Computed values

r²SCAN run on CaCO3-IIIb [P-1] finished: mean electron mass = 2.80 electron masses
r²SCAN run on Mg12Pd5Ga2 intermetallic [No. 12] finished: nearest neighbours (Pd–Ga) = 2.53 Å, nearest neighbours (Mg–Pd) = 2.65 Å, nearest neighbours (Pd–Pd) = 2.75 Å
r²SCAN shifted to the HSE06 gap with spin–orbit coupling run on BiPaTe4 [P2/m] finished: calculated onset above band gap = 0.26 eV, onset of direct absorption at 10 per μm = 1.73 eV, direct absorption at 589 nm = 28 per μm, efficiency of an ideal solar cell 0.5 μm thick by direct absorption = 25.7 %
r²SCAN run on iron molybdenum sulfide FeMo3S4 [No. 2] finished: hole mass (at 39° from the normal to the ab plane) = 1.5 m_e, hole mass (at 40° from b) = 3.6 m_e, hole mass (at 46° from c) = 4.1 m_e
r²SCAN run on Y12MgCu6 intermetallic [No. 204] finished: shear modulus = 28.9 GPa, Young's modulus = 73.7 GPa, Poisson ratio = 0.28, density = 5.00 g/cm³, hydrostatic bulk modulus = 54.7 GPa, universal anisotropy index = 0.00
r²SCAN run on GdAcO3 [Pnma] finished: mean electron mass = 0.38 electron masses
r²SCAN+rVV10 run on magnesium tin bromide Mg3SnBr8 [No. 166] finished: electron mass (in the ab plane) = 0.42 m_e, electron mass (along c) = 40 m_e
r²SCAN run on AlB2-type chromium diboride [No. 191] finished: field gradient Vzz (Cr) = -2.00 ×10²¹ V/m², field gradient's asymmetry (Cr) = 0.02, quadrupole coupling size (Cr) = 7.25 MHz, highest NQR line (Cr) = 3.62 MHz, field gradient Vzz (B) = 0.55 ×10²¹ V/m², field gradient's asymmetry (B) = 0.15
r²SCAN run on scandium manganese tin germanide ScMn6Sn4Ge2 [No. 191] finished: mean Bader basin volume (Sc) = 12.2 Å³, mean Bader basin volume (Mn) = 13.3 Å³, mean Bader basin volume (Sn) = 23.0 Å³, mean Bader basin volume (Ge) = 20.4 Å³
r²SCAN run on La2Ni3PtGe4 [P-4m2] finished: net spin moment (with spin-orbit coupling) = 0.79 μB per formula unit
r²SCAN run on Pb5Zr3Ti2O15 (PZT 60/40) [No. 35] finished: gap slope with pressure = -6.3 meV/GPa, calculated gap slope with log volume = 0.66 eV, calculated least direct gap slope with log volume = 2.36 eV, hydrostatic bulk modulus = 106 GPa
r²SCAN shifted to the HSE06 gap run on magnesium vanadium oxide Mg4V2O9 [No. 165] finished: onset of direct absorption at 1 per μm = 3.61 eV, calculated onset above band gap = 0.10 eV, onset of direct absorption at 10 per μm = 4.01 eV, direct absorption at 589 nm = 0.00 per μm, efficiency of an ideal solar cell 0.5 μm thick by direct absorption = 0.8 %